Computed values

r2SCAN+rVV10//rev-vdW-DF2 predicts that solid Ru(C5Me5)2 (molecular crystal, space group Cmce, 2 formula units per primitive cell, hypothetical packing copied from the Fe analogue) (remark: the same calculation in rev-vdW-DF2 missed its lab check on differences between like compounds; melting and decomposition are ignored) has a log10 of the vapor pressure in Pa at 25 °C of -3.0, a log10 of the vapor pressure in Pa at 75 °C of -0.3, a log10 of the vapor pressure in Pa at 125 °C of 1.7, a log10 of the vapor pressure in Pa at 175 °C of 3.3 and a solid–vapour equilibrium temperature at 1 Torr of 410 K.
r2SCAN-D4//rev-vdW-DF2 predicts that Hf(BH4)4 in the solid state (hypothetical P-43m molecular crystal with the packing of its Zr counterpart, primitive cell with Z = 1) (remark: the same calculation in rev-vdW-DF2 missed its lab check on differences between like compounds; melting and decomposition are ignored; the crystal has an imaginary mode) has a log10 of the vapor pressure in Pa at -25 °C of 4.4, a log10 of the vapor pressure in Pa at 25 °C of 5.9, a log10 of the vapor pressure in Pa at 75 °C of 6.9 and a solid–vapour equilibrium temperature at 1 Torr of 198 K.
r2SCAN-D4//rev-vdW-DF2 gives solid Bi(Me)3 (molecular solid, space group: P-1, formula units per primitive cell: 2) (remark: the same calculation in rev-vdW-DF2 missed its lab check on differences between like compounds; melting and decomposition are ignored; this method overstates metal-organics' vapor pressures, on average over tenfold) a log10 of the vapor pressure in Pa at -125 °C of -1.8, a log10 of the vapor pressure in Pa at -75 °C of 2.2, a log10 of the vapor pressure in Pa at -25 °C of 4.5, a log10 of the vapor pressure in Pa at 25 °C of 6.0 and a solid–vapour equilibrium temperature at 1 Torr of 197 K.
r2SCAN+rVV10//rev-vdW-DF2 predicts that solid Ce(C5HMe4)3 (C5HMe4 has SMILES Cc1c(C)c(C)[cH-]c1C) (molecular crystal, space group R-3, 2 formula units per primitive cell) (remark: the same calculation in rev-vdW-DF2 missed its lab check on differences between like compounds; melting and decomposition are ignored) has a log10 of the vapor pressure in Pa at 25 °C of -10.0, a log10 of the vapor pressure in Pa at 200 °C of 0.1, a log10 of the vapor pressure in Pa at 250 °C of 1.7, a log10 of the vapor pressure in Pa at 300 °C of 3.0 and a solid–vapour equilibrium temperature at 1 Torr of 538 K.
rev-vdW-DF2 gives solid Zn2(C10H24N3O)2(Me)2 (C10H24N3O has SMILES CN(C)CC([O-])(CN(C)C)CN(C)C) (molecular solid, space group: P21/c, formula units per primitive cell: 2) (remark: this method missed its lab check on differences between like compounds; melting and decomposition are ignored; this method overstates metal-organics' vapor pressures, on average over tenfold; this functional's sublimation energies depend on the pseudopotentials) a log10 of the vapor pressure in Pa at 25 °C of -6.5, a log10 of the vapor pressure in Pa at 125 °C of -0.3, a log10 of the vapor pressure in Pa at 175 °C of 1.8, a log10 of the vapor pressure in Pa at 225 °C of 3.4 and a solid–vapour equilibrium temperature at 1 Torr of 458 K.
rev-vdW-DF2 predicts that VOF3 in the solid state (layered, space group P21/c, Z = 4 per primitive cell) (remark: this method missed its lab check on differences between like compounds; melting and decomposition are ignored; the volume may be wrong, to judge by measurements; this functional's sublimation energies depend on the pseudopotentials) has a log10 of the vapor pressure in Pa at -150 °C of -2.2, a log10 of the vapor pressure in Pa at -100 °C of 2.8, a log10 of the vapor pressure in Pa at -50 °C of 5.6, a log10 of the vapor pressure in Pa at 25 °C of 7.9 and a solid–vapour equilibrium temperature at 1 Torr of 164 K.
rev-vdW-DF2 predicts that solid Ga2(C4H7O3)2(Me)4 (C4H7O3 has SMILES COC(=O)C(C)[O-]) (molecular solid, space group: P21/c, formula units per primitive cell: 2) (remark: this method missed its lab check on differences between like compounds; melting and decomposition are ignored; this method overstates metal-organics' vapor pressures, on average over tenfold; this functional's sublimation energies depend on the pseudopotentials) has a log10 of the vapor pressure in Pa at 25 °C of -3.5, a log10 of the vapor pressure in Pa at 75 °C of -0.4, a log10 of the vapor pressure in Pa at 125 °C of 2.1, a log10 of the vapor pressure in Pa at 175 °C of 3.9 and a solid–vapour equilibrium temperature at 1 Torr of 400 K.
r2SCAN+rVV10//rev-vdW-DF2 gives solid Hf2(C6H18N4Si)2(NMe2)4 (C6H18N4Si has SMILES CN(C)[Si]([N-2])(N(C)C)N(C)C) (molecular solid, space group: P21/c, formula units per primitive cell: 2) (remark: the same calculation in rev-vdW-DF2 missed its lab check on differences between like compounds; melting and decomposition are ignored) a log10 of the vapor pressure in Pa at 25 °C of -13.7, a log10 of the vapor pressure in Pa at 175 °C of -2.1, a log10 of the vapor pressure in Pa at 225 °C of 0.1, a log10 of the vapor pressure in Pa at 275 °C of 2.0 and a solid–vapour equilibrium temperature at 1 Torr of 552 K.
r2SCAN-D4//rev-vdW-DF2 gives solid Pd(C8H8NO)2 (C8H8NO has SMILES CC([O-])=Cc1ccccn1) (molecular crystal, space group P21/c, 2 formula units per primitive cell) (remark: the same calculation in rev-vdW-DF2 missed its lab check on differences between like compounds; melting and decomposition are ignored; this method overstates metal-organics' vapor pressures, on average over tenfold) a log10 of the vapor pressure in Pa at 25 °C of -6.9, a log10 of the vapor pressure in Pa at 150 °C of 0.4, a log10 of the vapor pressure in Pa at 200 °C of 2.3, a log10 of the vapor pressure in Pa at 250 °C of 3.7 and a solid–vapour equilibrium temperature at 1 Torr of 469 K.
r2SCAN+rVV10//rev-vdW-DF2 predicts that solid Ru(C6H4N)(C5H5) (C6H4N has SMILES [N-]=C=C1C=CC=C1) (molecular crystal, space group P212121, 4 formula units per primitive cell, hypothetical packing copied from the Fe analogue) (remark: the same calculation in rev-vdW-DF2 missed its lab check on differences between like compounds; melting and decomposition are ignored) has a log10 of the vapor pressure in Pa at 25 °C of -2.7, a log10 of the vapor pressure in Pa at 50 °C of -1.3, a log10 of the vapor pressure in Pa at 100 °C of 1.0, a log10 of the vapor pressure in Pa at 150 °C of 2.7 and a solid–vapour equilibrium temperature at 1 Torr of 406 K.
r2SCAN+rVV10//rev-vdW-DF2 predicts that solid Ga(C3H9As)Cl3 (C3H9As has SMILES C[As](C)C) (molecular solid, space group: P21/m, formula units per primitive cell: 2) (remark: the same calculation in rev-vdW-DF2 missed its lab check on differences between like compounds; melting and decomposition are ignored) has a log10 of the vapor pressure in Pa at 25 °C of -3.9, a log10 of the vapor pressure in Pa at 100 °C of 0.2, a log10 of the vapor pressure in Pa at 150 °C of 2.1, a log10 of the vapor pressure in Pa at 200 °C of 3.5 and a solid–vapour equilibrium temperature at 1 Torr of 425 K.
rev-vdW-DF2 gives solid Al2(C2H6NO)2(Et)4 (C2H6NO has SMILES NCC[O-]) (molecular solid, space group: P21/c, formula units per primitive cell: 2) (remark: this method missed its lab check on differences between like compounds; melting and decomposition are ignored; this method overstates metal-organics' vapor pressures, on average over tenfold; this functional's sublimation energies depend on the pseudopotentials) a log10 of the vapor pressure in Pa at 25 °C of -7.3, a log10 of the vapor pressure in Pa at 150 °C of 0.3, a log10 of the vapor pressure in Pa at 200 °C of 2.2, a log10 of the vapor pressure in Pa at 250 °C of 3.8 and a solid–vapour equilibrium temperature at 1 Torr of 470 K.
rev-vdW-DF2 gives solid Os2(C5HF6N2)2(CO)6 (C5HF6N2 has SMILES FC(F)(F)c1cc(C(F)(F)F)[n-]n1) (molecular solid, space group: P-421m, formula units per primitive cell: 2) (remark: this method missed its lab check on differences between like compounds; melting and decomposition are ignored; this method overstates metal-organics' vapor pressures, on average over tenfold; this functional's sublimation energies depend on the pseudopotentials) a log10 of the vapor pressure in Pa at 25 °C of -2.5, a log10 of the vapor pressure in Pa at 50 °C of -0.9, a log10 of the vapor pressure in Pa at 100 °C of 1.6, a log10 of the vapor pressure in Pa at 150 °C of 3.5 and a solid–vapour equilibrium temperature at 1 Torr of 385 K.
r2SCAN-D4//rev-vdW-DF2 predicts that solid Co(C9H15O2)3 (C9H15O2 has SMILES CCCCC(C(C)=O)=C(C)[O-]) (molecular solid, space group: P-1, formula units per primitive cell: 2) (remark: the same calculation in rev-vdW-DF2 missed its lab check on differences between like compounds; melting and decomposition are ignored; this method overstates metal-organics' vapor pressures, on average over tenfold; a very soft mode may overstate the entropy and pressure) has a log10 of the vapor pressure in Pa at 25 °C of -9.1, a log10 of the vapor pressure in Pa at 200 °C of 2.4, a log10 of the vapor pressure in Pa at 250 °C of 4.2, a log10 of the vapor pressure in Pa at 300 °C of 5.7 and a solid–vapour equilibrium temperature at 1 Torr of 467 K.
PBE0-D4//rev-vdW-DF2 predicts that solid In2(OtBu)6 (molecular crystal, space group P-1, 1 formula unit per primitive cell, an ordered model of a disordered crystal) (remark: the same calculation in rev-vdW-DF2 missed its lab check on differences between like compounds; melting and decomposition are ignored; this method overstates metal-organics' vapor pressures, on average over tenfold; a very soft mode may overstate the entropy and pressure) has a log10 of the vapor pressure in Pa at 25 °C of -1.5, a log10 of the vapor pressure in Pa at 125 °C of 3.7, a log10 of the vapor pressure in Pa at 175 °C of 5.4, a log10 of the vapor pressure in Pa at 225 °C of 6.8 and a solid–vapour equilibrium temperature at 1 Torr of 361 K.
r2SCAN+rVV10//rev-vdW-DF2 gives BeCl2 in the solid state (chain structure, space group Ibam, 2 formula units per primitive cell) (remark: the same calculation in rev-vdW-DF2 missed its lab check on differences between like compounds; melting and decomposition are ignored) a log10 of the vapor pressure in Pa at 25 °C of -9.3, a log10 of the vapor pressure in Pa at 250 °C of 0.7, a log10 of the vapor pressure in Pa at 300 °C of 1.9, a log10 of the vapor pressure in Pa at 350 °C of 2.9 and a solid–vapour equilibrium temperature at 1 Torr of 584 K.